Simulation summary

La7Tl (space group Fm-3m) was studied in DFT-r2SCAN, where its bulk modulus B equals 29 GPa.
Within r²SCAN+rVV10, SrSnTe2 (space group R-3m) is found to have an E_f of -1.10 eV atom⁻¹.
Within r²SCAN+rVV10, the (100) surface of Ta3Nb (space group Fm-3m) is found to have a γ_surf of 2.93 J/m^2.
Zr4Ge4Si (space group Pmmn) (element: Si) was studied in DFT-r2SCAN, where its γ (most stable face and termination) equals 1.20 J/m^2, its work function of the most stable termination of the lowest-energy surface equals 4.38 eV and its exposed Si fraction on the most stable surface (top view) equals 0.00 %.
the NaBa7MnMo7O32 (001) surface (space group P-4) was studied in r²SCAN+rVV10 (remark: from the mean of two faces 0.4 eV apart), where its VBM depth below vacuum (semi-local functional) equals 7.40 eV and its electron affinity at the semilocal level equals 5.83 eV.
Within DFT-HSE06, ThPo2 (space group Pnma) is found to have a theoretical minimum direct band gap of 1.50 eV and a theoretical E_gap with SO coupling of 0.94 eV.
Ra2Zr6N9 (space group P-3) was studied in DFT-r2SCAN, where its magnetic moment equals 0.00 μB per atom.
tin tetrafluoride (space group I4/mmm) was studied in the RPA on parting layers (on PBEsol's orbitals, with r²SCAN+rVV10's spacing and relaxation), where its E_exf (RPA) equals 21.0 meV Å⁻².
The (02-21) surface of Co3IrGe3Sb6Se3 (space group R-3) was studied in learned potential, on a structure that it relaxed and DFT didn't, where its ΔE_H* (MLFF energy and relaxation, not DFT-relaxed) equals -0.16 eV.
Co5Ni2Pt5 (space group P2_1/m) was studied in DFT-r2SCAN, where its mean atomic volume equals 12.9 A^3/atom.
Ti5Ta2Ir2C6 (space group R-3m) was studied in DFT-r2SCAN, where its magnetic moment equals 0.00 μB per atom.
Within the study of adsorption in HSE06+D4 (starting from r²SCAN's structures), the (001) surface of Y4Pt9Al27 (space group C2/m) is found to have a ΔE_ads(CO) at the HSE06-D4 level of -1.07 eV.